rubidium silanide(001) surface [P2$_{1}$/m], d$_{slab}$ = 13.2 Å; HSE06 hybrid DFT; calculated min. direct gap 3.054 eV